{"formula": "K3HgInTeS3", "sg": "P21/c", "case": "(111) surface", "xc": "r²SCAN", "specific surface energy [J/m²]": 0.25}
{"formula": "(311)-oriented cubic ScTiW2 surface", "sg": "Fm-3m, no. 225", "xc": "r²SCAN", "specific surface energy [J/m²]": 1.36}
{"formula": "Y3Pd5", "sg": "Cmcm", "case": "(100) surface", "xc": "r²SCAN", "specific surface energy [J/m²]": 1.37}
{"formula": "(001)-oriented tetragonal Sc4SnSe3 surface", "sg": "P4/nmm, no. 129", "xc": "r2SCAN+rVV10", "specific surface energy [J/m²]": 0.64}
{"formula": "(110)-oriented triclinic Mn15Si17O48 surface", "sg": "P1, no. 1", "xc": "r2SCAN+U", "specific surface energy [J/m²]": 0.82}
{"formula": "ScCo2Sb", "sg": "Fm-3m", "case": "(110) surface", "xc": "r²SCAN", "specific surface energy [J/m²]": 1.56}
{"formula": "Cu3Mg2SbO6", "sg": "C2/m", "case": "(010) surface", "xc": "r²SCAN", "specific surface energy [J/m²]": 0.94}
{"formula": "ZnAl2SiN4", "sg": "Pmc21", "case": "(100) surface", "xc": "r²SCAN", "specific surface energy [J/m²]": 2.36}
{"formula": "(103)-oriented tetragonal Sc5Hf2Ta3Os10 surface", "sg": "I4/mmm, no. 139", "xc": "GGA-PBEsol", "specific surface energy [J/m²]": 3.09}
{"formula": "Ta2ReFeAl2", "sg": "Cmcm", "case": "(010) surface", "xc": "r²SCAN", "specific surface energy [J/m²]": 2.38}
{"formula": "(122)-oriented orthorhombic MnSn3O8 surface", "sg": "Pmmm, no. 47", "xc": "r2SCAN+rVV10", "specific surface energy [J/m²]": 1.77}
{"formula": "Sr4GeS2", "sg": "I41/amd", "case": "(103) surface", "xc": "r²SCAN", "specific surface energy [J/m²]": 0.70}